First-principles data

When vacancy-mediated migration of Y in cubic gold dialuminide (space group Fm-3m, no. 225) (on Al's site, paired with a vacancy of Al) is calculated with optB86b-vdW on r2SCAN geometries (remark: the same calculation in r2SCAN missed its lab check; may not be converged with the cell's size), the E_a for diffusion at constant c_v is 0.40 eV. We ran HSE06 hybrid DFT on an O atom in an interstitial position near the boundary between orthorhombic HfO2(100) and amorphous SiO2 (1.2 Å into the amorphous SiO2 from interface 1, bonded to 2 O at charge +2, bonded to 1 Hf + 1 Si at charge -2) (remark: one site in one model) and found that its M_tot (spin) for charge state -2 is 0.00 μB, its d_min of the O atom (bond to Si, q = -2) is 1.603 angstrom and its net atomic charge on the O atom from IAO population analysis, charge state -2 is -0.85 e. When an O atom (bonded to 2 Ga at 1.77 to 1.79 Å) in amorphous In-Ga oxide (In:Ga = 1:1) (defect-free, quenched sample 8) is calculated with r2SCAN with semicore states (remark: such values missed their lab check; a learned potential made the glass), the ¹⁷O QCC (C_Q) is -5.51 MHz. When CO adsorbed on hydroxylated MgO(111), with 13.1 bridging OH per nm² (coverage 1.09 per nm², intact) is calculated with HSE06-D3//r2SCAN+rVV10 (remark: not checked against measurements), the electronic adsorption energy ΔE_ads, exothermic negative is -0.17 eV. When the recoil ejection of H2O from the surface of rearranged form of amorphous SiO2 with free OH, then modified (added HCl: 2.8 per nm²) (kick along the outward normal to the group H2O as a whole, which has no covalent bonds to the surface and whose O lies 0.83 Å below the highest atom, 1.45 nm² cell at 0 K) is calculated with r2SCAN molecular dynamics (remark: not checked against measurements; may be off, as the trajectory didn't conserve energy well; a learned potential made the glass), the outward translational energy of desorbed H2O (estimated, 1.018 eV recoil) is 0.02 eV. We ran rev-vdW-DF2 on *CH2CNH → *CH2CN + *H on the Hf/N-terminated HfN(100) facet (remark: not checked against measurements) and found that its reaction energy relative to isolated adsorbed species, without coadsorbate interactions is -0.46 eV. When an ordered monolayer of the amine C8H19N (R-NH2 → RNH2*, R = octyl) on unmodified iridium (111) (3.93 molecules per nm², 1 per cell) is calculated with optB88-vdW on rev-vdW-DF2 geometries (remark: this kind of calculation missed its lab check; such changes were mostly too negative; noisy by about 0.05 eV), the ΔΦ is -3.10 eV. When Ru replacing Al at the coincident-site interface formed by Al-terminated θ-CuAl2(001) and O-terminated α-quartz SiO2(0001) (one solute atom per 1.08 nm², matched at 3:5 surface cells, rotated by 15°, SiO2 strained by 3.5% and -0.4%) is calculated with GGA-PBEsol (remark: the same calculation in r2SCAN missed its lab check; an idealized interface, with no sites tried inside the SiO2; the partner has distorted; a lower, rearranged form isn't counted; may depend strongly on the coverage; the conductor would break within itself first; the fracture surfaces are metastable; the bare oxygen-rich face may have a lower form), the change in Griffith work of interfacial separation per solute atom (Rice-Wang, negative if embrittling), solute on the CuAl2 fracture surface is 0.26 eV. When Cl_i in amorphous InGaZnO4 with a low mass density of 5.53 g/cm³ is calculated with HSE06 hybrid DFT (remark: a learned potential made the glass; not checked against measurements; a lower hop is often missed; one hop doesn't show how mobile it is), the σ(E_a) over sites, lowest single hop of Cl, q = -1 is 0.38 eV. When Ca migration by the vacancy mechanism in Al (space group Fm-3m) (on Al's site, paired with a vacancy of Al) is calculated with r2SCAN meta-GGA (remark: not checked against measurements), the activation energy for migration in three dimensions is 0.72 eV, the highest saddle-point energy for solute jumps, relative to the most stable solute–vacancy pair is 0.21 eV and the solute–vacancy binding energy (positive = attractive) is 0.29 eV. We ran r2SCAN meta-GGA on an O atom (bonded to 1 Ga and 3 Zn; to 1 Ga and 2 Zn without the defect; 3.43 Å from the defect) at interstitial H (charge -1; as a hydroxyl; nearest metals In at 2.7 Å, Zn at 2.7 Å, Ga at 2.8 Å, Zn at 2.8 Å and Zn at 3.3 Å) in amorphous In-Ga-Zn-O (In:Ga:Zn = 5:1:6) (remark: not checked against measurements; a learned potential made the glass; it may ionize in a larger cell; metals trap two of the electrons, and in HSE06 such forms are almost never as stable as charge +1; without the cell's charged background, about 0.2 eV higher per unit of positive charge; with the core hole its sign may differ) and found that its initial-state chemical shift of the O 1s binding energy from its mean in the defect-free film is 0.15 eV and its defect-induced initial-state shift in the O 1s binding energy of the same atom is 0.23 eV. We ran RPBE on r2SCAN geometries on substitutional Sn on the Ti site in hexagonal titanium diboride (space group P6/mmm, no. 191) (remark: not checked against measurements; may not be converged with the cell's size) and found that its solution energy of Sn relative to bulk Sn and bulk Ti is 7.50 eV. When the gas-phase reaction Ru(C2H5)Cp(CO) + Si(NH2)(OSiH3)3 → RuH(NHSi(OSiH3)3)(C2H5)Cp(CO) (second reactant: a molecular model of an amino group on oxide; surface modeled: silicon oxynitride) is calculated with ωB97M-V//ωB97X-D3(BJ) (remark: not checked against measurements; a species has a lower, rearranged form), the enthalpy change of the reaction at 298 K is 41.7 kJ mol⁻¹, the ΔG_r at 1 bar and 100 °C is 121.2 kJ mol⁻¹, the ΔG_r at 1 bar and 200 °C is 143.0 kJ mol⁻¹, the ΔG_r at 1 bar and 300 °C is 164.7 kJ mol⁻¹ and the ΔG_r at 1 bar and 400 °C is 186.3 kJ mol⁻¹. When an O atom (bonded to 1 In and 2 Ga; 3.09 Å from the defect) at interstitial H (charge -1; as H on metal; nearest metals Ga at 1.5 Å, Ga at 2.8 Å, Ga at 3.0 Å, Ga at 3.3 Å and In at 3.4 Å) in amorphous In-Ga oxide (In:Ga = 1:2) is calculated with LAK on r2SCAN geometries (remark: such values missed their lab check; a learned potential made the glass; usually not the lowest form at this charge), the ¹⁷O QCC (C_Q) is 4.49 MHz. We ran LC-ωPBE-D3(BJ)/SMD//B3LYP-D4 on the aqueous cleavage of the Ge-O bond of Ge(OH)3-OSiH3 (a cluster model of SiGe's oxide) by oxalic acid (3 further explicit waters, etchant at 1 mol/L, associative path) (remark: this method missed its lab check) and found that its free energy of the product complex with respect to the isolated reactants at 25 °C is 22.2 kJ mol⁻¹. We ran HSE06 hybrid DFT on substitutional Ta on the Al site in cubic ordered Ga0.75Al0.25P (space group P-43m, no. 215) (an ordered alloy) (remark: spin-orbit coupling matters here, and is left out; less sure for a partly filled d or f shell) and found that its (+/2+) level relative to the valence band maximum is 0.41 eV, its (+/2+) level's depth below the conduction band minimum is 1.88 eV, its (0/+) level relative to the valence band maximum is 0.96 eV and its (0/+) level's depth below the conduction band minimum is 1.33 eV. We ran harmonic transition-state theory on rev-vdW-DF2 on the reaction CH3CH2OH* → CH3CHOH* + H* on Ru(0001) precovered with 2.9 PF3 per nm² (1.02 nm² cell) (remark: this method missed its lab check on clean surfaces' barriers; any barrier to entering the layer is left out) and found that its log10 of the reactive sticking coefficient at 300 °C, neglecting site blocking by the layer is -0.8. We ran GGA-PBEsol on zinc blende ZnO:Se with Se on 4.17% of anion sites (stress-free, Zn48O46Se2 cell) (remark: not checked against measurements) and found that its energy difference from the wurtzite phase, E − E_wurtzite is 15.0 meV per formula unit. When near-interface N_O in an a-Al2O3/a-InGaZnO4 stack (1.8 Å into the amorphous InGaZnO4 from interface 2, at a site bonded to 2 In + 2 Zn) is calculated with HISS (remark: one site in one model; a metastable level in HSE06; the same calculation in HSE06 missed its lab check), the thermodynamic transition level ε(+1/0) relative to the valence band maximum of amorphous InGaZnO4 is 1.94 eV and the thermodynamic transition level ε(0/-1) relative to the valence band maximum of amorphous InGaZnO4 is 2.28 eV. When the Re interstitial in diamond cubic elemental silicon (charge 0, spin 1/2, about D2 symmetry, nucleus: Si with 4 Si at 2.35 to 2.39 Å and 1 Re at 2.72 Å, 2.72 Å from the atom with the most spin, mean of 2 alike, the higher in axial coupling's size of 2 such) is calculated with DD-PBE0 on HSE06 geometries (remark: rough, as it's sensitive to the k-mesh; the isotropic part lacks core polarization), the ²⁹Si a_iso is 14.0 MHz and the b(²⁹Si) (A∥ = a + 2b) is -0.49 MHz. We ran r2SCAN meta-GGA on heavily Si-doped InN (P6₃mc) at a doping level of 4.5×10²⁰ cm⁻³ (1.39% of In replaced) (periodic array of neutral dopants, at the undoped r2SCAN lattice, no spin-orbit coupling) (remark: not checked against measurements) and found that its ΔE_VBM (doped minus undoped, host cores aligned) is -0.025 eV, its spectral weight P_Km(k) of the valence band edge state is 96 % and its fraction of the valence band edge state on silicon is 0.1 %. We ran DD-PBE0 on HSE06 geometries on F on O's site next to Zn on Ga's site in beta-Ga2O3 (space group C2/m) (charge +1, spin 1/2, on the Ga site with 4 O at a mean 1.84 Å and the O site with 3 Ga at a mean 1.91 Å, about C1 symmetry, nucleus: Ga with 4 O at 1.82 to 1.88 Å, 3.21 Å from the atom with the most spin) and found that its C_Q(⁶⁹Ga) is 20.7 MHz and its local spin population from Voronoi analysis is -0.003 electrons. When substitutional S on the C site next to the F interstitial in 4H-carborundum (space group P6_3mc, no. 186) (4H polytype, charge 0, spin 1/2, on the hexagonal site of C, about Cs symmetry, nucleus: F with 3 Si at 1.88 to 1.95 Å, part of the defect, 4.38 Å from the atom with the most spin) is calculated with r2SCAN on HSE06 geometries (remark: probably depends on the cell's size), the local spin population from Voronoi analysis is 0.004 electrons. When SiH3(NMe2) adsorbed on hydroxylated monoclinic ZrO2(001), with 7.5 bridging OH per nm² (coverage 0.93 per nm², intact) is calculated with r2SCAN+rVV10 (remark: at best metastable, as a reacted form is lower in r2SCAN+rVV10), the adsorption-induced deformation energy of the surface is 0.76 eV, the E(adsorbate in adsorbed geometry) − E(relaxed free adsorbate) is 1.96 eV, the adsorbate-surface interaction energy E_int at the adsorbed geometry is -3.63 eV and the non-local van der Waals contribution to the adsorption energy is -0.42 eV. We ran rev-vdW-DF2 on the TS for C hopping inward at the tetragonal WSi2(112) surface with Si termination (1.2 C atoms/nm², between its most stable site on the surface and that up to 2.15 Å deep) and found that its distance between C and the closest W atom is 2.31 angstrom. We ran HSE06 hybrid DFT on diffusion of O-site Cl via O vacancies in cubic yttrium sesquioxide (space group Ia-3, no. 206) (path: the lowest for long-range travel, charge +1) (remark: a change of spin could lower the barrier; a rival form or path lies close; not checked against measurements) and found that its lowest eigenvalue of the saddle-point elastic dipole tensor relative to the orientation-averaged ground state (positive for lattice expansion) is -7.1 eV, its middle principal value of the elastic dipole difference between the transition state and the orientational average of the ground state, positive for expansion is 0.6 eV and its maximum eigenvalue of the elastic dipole difference P_saddle − ⟨P_gs⟩, with ⟨ ⟩ the average over orientations (positive = expansive) is 12.1 eV. When the W_Cu substitutional defect at the (112) symmetric [1-10]-tilt grain boundary in θ-CuAl2 (one solute atom per 0.83 nm²) is calculated with RPBE (remark: not checked against measurements; the fracture surfaces are metastable), the Rice-Wang change in cleavage work per impurity atom (negative when embrittling), impurity left in place on cleavage is 1.00 eV. When HCHO adsorbed on the (100) facet of NiAl with Al as the terminating layer is calculated with optB88-vdW//rev-vdW-DF2 (remark: the same calculation in rev-vdW-DF2 missed its lab check), the adsorbate binding energy (negative = attractive) is -2.82 eV and the formation energy (gas-phase references: CH4, H2O, H2) is -0.55 eV. When an F atom (bonded to 2 Hf of the surface) of reacted F2 (split into F (on N) and F (on Hf)) on aminated (001) surface of monoclinic HfO2 with 3.8 bridging NH2 and 3.8 bridging OH groups per nm² (coverage 0.95 per nm²) is calculated with HSE06 ΔSCF on r2SCAN+rVV10 geometries (remark: not checked against measurements; the surface is metastable, as it has a lower form; other products may be lower), the F 1s binding energy minus that of F bonded to F in gaseous F2 is -7.45 eV. When the reaction AlCl3(g) → AlCl2* + Cl* (dissociative adsorption; AlCl2 goes to the N atom and Cl to the Ga atom) at two top atoms that face each other across a trough (bare Ga and bare N) on clean (10-10)-oriented GaN surface (1.32 nm² cell) is calculated with HSE06-D3(BJ)//r2SCAN+rVV10 (remark: r2SCAN+rVV10 missed its lab check on barriers), the activation energy from the adsorbed state is 0.24 eV, the ΔE_TS with reactants at infinite separation as reference is -3.46 eV and the barrier for the back reaction out of an intermediate is 0.17 eV. When an O atom (bonded to 1 In and 3 Ga at 1.84 to 2.43 Å) in amorphous In-Ga-Zn-O (In:Ga:Zn = 2:3:1) (defect-free, quenched sample 6) is calculated with LAK on r2SCAN geometries (remark: such values missed their lab check; a learned potential made the glass), the ¹⁷O QCC (C_Q) is -3.09 MHz. We ran CCSD(T)//ωB97X-D3(BJ) on GaH2F + H2 → GaH3 + HF (gas-phase protonolysis) and found that its enthalpy change of the reaction at 298 K is 87.9 kJ mol⁻¹.